Computed values

adsorbed RuO₄ on rutile TiO₂(110) after fluorination to 5.2 terminal plus 5.2 bridging F per nm², molecular adsorption, coverage 0.87 nm⁻²; HSE06-D3//r2SCAN+rVV10 (remark: not checked against measurements; depends on the slab's thickness; the surface is metastable, as it has a lower form); adsorption energy (negative if bound): -0.45 eV
N₂* on C₆H₆-precovered Mo(110), 1.7 C₆H₆ nm⁻², in-plane cell area 1.75 nm²; r2SCAN+rVV10//rev-vdW-DF2 (remark: the same calculation in rev-vdW-DF2 missed its lab check on clean surfaces); adsorption energy (negative if bound): -1.85 eV
Al(CH₂CHCH₂)(C₂H₅)₂ adsorbed on the (100) facet of NiAl with Al as the terminating layer; rev-vdW-DF2 (remark: this method missed its lab check; some starts fell apart, so it may be short-lived); adsorption energy (negative if bound): -2.78 eV; formation energy (against Al(s), CH4(g) and H2(g)): 3.38 eV
Al(C₂H₅)₃_ad on the IrAl(110) facet terminated by both Al and Ir and already bearing C₂H₅ at a surface density of 3.9 nm⁻², in-plane cell area 1.02 nm²; r2SCAN+rVV10//rev-vdW-DF2 (remark: the same calculation in rev-vdW-DF2 missed its lab check on clean surfaces; an adsorbed state may be short-lived; it may split as it lands); adsorption energy (negative if bound): -1.31 eV